{"formula": "ZnCaBaAs₂", "sg": "Cmc2₁, orthorhombic", "xc": "DFT-PBEsol", "mean atomic volume [A^3/atom]": 25.9}
{"formula": "(001) Zn₅CuHf₆ surface", "sg": "Immm, orthorhombic", "case": "d_slab = 6.9 Å", "xc": "SevenNet-0 (machine-learned potential)", "γ_surf [J/m²]": 1.63}
{"formula": "Hf4Ru5Zn", "sg": "P4/mmm", "xc": "optPBE-vdW", "near-Fermi-level density of states (DOS, window half-width ≈ 0.4 eV) [states/eV per atom]": 0.444}
{"formula": "Rh3Ni", "sg": "I4/mmm", "xc": "optPBE-vdW", "remark": "doubtful: it includes the strain energy of another functional's geometry", "ΔH_f [eV per atom]": 0.05}
{"formula": "Zn₃CdS₃Se", "sg": "Amm2, orthorhombic", "xc": "DFT-HSE06", "calculated largest gap near E_F [eV]": 2.172, "calculated gap between the highest occupied and lowest unoccupied levels [eV]": 2.172}
{"formula": "SnSi₃C₂Ge₂", "sg": "P3m1, trigonal", "case": "neutral missing Sn atom (site 2 of 2), 48-atom host supercell", "xc": "DFT-r2SCAN", "near-Fermi-level density of states (DOS, window half-width ≈ 0.4 eV) [states/eV per atom]": 0.152}
{"formula": "rock-salt TaC", "sg": "Fm-3m", "case": "Mg substituting for Ta, 1 in 16", "xc": "MACE-MPA-0 (machine-learned potential)", "substitution energy E_sub [eV]": 1.07}
{"formula": "PdHf₂Si₂", "sg": "C2/m, monoclinic", "case": "Ge substitutional on Si (next to 5 Hf, 3 Pd and 1 Si), substituted fraction x = 1/12", "xc": "BEEF-vdW", "near-Fermi-level density of states (DOS, window half-width ≈ 0.4 eV) [states/eV per atom]": 0.416}